{"formula": "L21 Ni2MnSb(100)", "case": "terminated by half a layer of MnSb over 2 Ni", "xc": "r2SCAN", "work function [eV]": 4.23}